Fe<sub>5</sub>CoPt<sub>4</sub> in Pmmm
functional: r2SCAN
unit cell dimension a: 2.747 Å
b lattice parameter: 3.590 Å
c-axis lattice parameter: 13.69 Å

SrLa<sub>2</sub>ZrO<sub>6</sub> in R3, vanadium replacing zirconium, on 1 of 4 sublattice sites
functional: AM05+U
total spin magnetic moment of the cell: 1 μB
maximum local spin moment: 0.996 μB

TaNbMoMn in P4mm, chromium replacing manganese, on 1 of 8 sublattice sites
functional: r2SCAN
substitutional energy: 0.23 eV

cubic SrTiO3 in Pm-3m, As substituting for O, 1 in 24
functional: HISS
remark: doubtful: the cell's symmetry or starting geometry may have kept it from a lower structure
calculated max. energy gap near E<sub>F</sub>: 1.147 eV
calculated energy gap between occupied and unoccupied states: 0.000 eV
experiment: undoped SrTiO3 (Pm-3m): band gap = 3.2 eV (298 K)

Ga5As3Sb2 in I-4m2, (100) surface, 4.1 Å film
functional: r2SCAN
ionization potential (IP): 5.05 eV

CoNbGe<sub>2</sub> in P4/nmm, (100) face, d<sub>slab</sub> = 3.7 Å
functional: PBEsol
surface energy γ: 1.79 J/m^2

Fe<sub>3</sub>Co<sub>4</sub>Ga in P4/mmm, neutral iron vacancy (site 3 of 3), 32-atom supercell, elemental reference states
functional: r2SCAN+rVV10
formation enthalpy: 3.62 eV

InAlGa3BP6 in Cm
functional: HSE06
avg. distance from Ga to its 4 NNs: 2.366 Å
avg. distance from Al to its 4 NNs: 2.359 Å

RbAg<sub>2</sub>Cl<sub>3</sub> in Immm
functional: SCAN+rVV10
calculated electronic band gap: 1.83 eV

La<sub>5</sub>As<sub>4</sub>Bi in R-3m, (11-20) face, d<sub>slab</sub> = 8.7 Å
functional: r2SCAN
mean distance to the closest neighbouring atom: 2.975 Å
slab thickness between the outermost nuclei: 7.290 Å
smallest interatomic separation: 2.932 Å

Ni8Pd2Al5Ga in I4/mmm
functional: r2SCAN
ΔE<sub>f</sub>: -0.55 eV atom⁻¹

moganite (SiO<sub>2</sub>)
functional: r2SCAN
unit cell dimension a: 13.79 Å
b lattice parameter: 4.867 Å
c-axis lattice parameter: 8.715 Å

RhB in P63/mmc, neutral B vacancy, 32-atom cell
functional: r2SCAN
D(E) averaged from about 0.4 eV below to about 0.4 eV above E<sub>F</sub>: 0.192 states/eV per atom

Ba<sub>2</sub>InGaO<sub>5</sub> in Ima2, mercury replacing gallium, on 1 of 4 sublattice sites
functional: optB88-vdW
remark: doubtful: the moment doesn't fit the electron count, so bands are partly filled on this k-mesh
total spin magnetic moment of the cell: 0.774 μB
maximum local spin moment: 0.071 μB

Rh<sub>21</sub>Ni<sub>2</sub>Pt in Immm
functional: r2SCAN
avg. distance from Ni to its 12 NNs: 2.665 Å

MgSnSi2O7 in C2, Ga substituting for Si, 1 in 6
functional: PBEsol
calculated max. energy gap near E<sub>F</sub>: 3.271 eV
calculated energy gap between occupied and unoccupied states: 0.000 eV

HfPd<sub>3</sub> in Pm-3m
functional: r2SCAN
remark: doubtful
D(E) averaged from about 0.4 eV below to about 0.4 eV above E<sub>F</sub>: 0.478 states/eV per atom

Rb<sub>2</sub>SrSnTe<sub>4</sub> in I-42m, (001) face, d<sub>slab</sub> = 11.9 Å
functional: PBEsol
ionization potential (IP): 5.07 eV

MnO<sub>2</sub> in Fd-3m
functional: PBEsol+SOC
remark: not the ground state
magnetic moment: 1.00 Bohr magnetons per atom

SrCuTeO<sub>6</sub> in P312
functional: HISS
remark: doubtful: the run may have ended in a false, metastable or unconverged electronic or spin state
maximum local spin moment: 0.826 μB

Tl<sub>4</sub>ZrS<sub>4</sub> in C2/m, cesium replacing thallium (4-fold site), on 1 of 12 sublattice sites
functional: rVV10
substitutional energy: -1.31 eV

TiAg<sub>2</sub>Cu<sub>3</sub>Al<sub>4</sub> in Cm
functional: PBEsol
atomic volume: 15.0 Å^3/atom

TaSn<sub>3</sub>S<sub>2</sub>Se<sub>6</sub> in P2/m, 2D form, layer count 1
functional: LDA
remark: doubtful: it includes the strain energy of another functional's geometry
ΔE<sub>f</sub>: -0.42 eV atom⁻¹

Sr6AlSb2 in P-62m, (10-10) surface, 22.4 Å film
functional: r2SCAN
remark: doubtful: it includes the strain energy of another functional's geometry
surface energy γ: 0.38 J/m^2